| Crystal | Case | Theory | Remark | Result |
|---|---|---|---|---|
| pristine C54 TiSi2(001) | I atom (bonded to Ti, and to Ti of the surface; one of 4 alike) of intact adsorbed TiI4, surface coverage 0.64 nm⁻² | PBEsol ΔSCF on r²SCAN+rVV10 geometries | its lab check passed, but had no case like this; the thin slab distorts; the surface is metastable, as it has a lower form; partly dissociated, with a bond stretched by over 18% | core-level I 3d5/2 binding energy (from the Fermi level, calibrated to one measured line) 619.65 eV |
| hydroxylated α-Al2O3(0001) termination with 15.3 μ-OH/nm² | I atom (in HfI3; bonded to Hf; accepting an H bond from O; one of 3 alike) of the adsorbed product of the step O-H* + HfI4 → O-HfI3* + HI, surface coverage 0.73 nm⁻² | r²SCAN ΔSCF on r²SCAN+rVV10 geometries | its lab check passed, but had no case like this; the product may have lower forms | core-level I 3d5/2 binding energy (from the vacuum level of the adsorbate-free surface, calibrated to one measured line) 623.35 eV |
| pristine monoclinic HfO2(-111) | I atom (bonded to 2 Hf of the surface) of reacted SiI4 (split into I3Si (on Hf and O) and I (on Hf)), surface coverage 0.76 nm⁻² | HSE06 ΔSCF on r²SCAN+rVV10 geometries | its lab check passed, but had no case like this; other products may be lower | core-level I 3d5/2 binding energy (from the vacuum level of the adsorbate-free surface, calibrated to one measured line) 623.97 eV |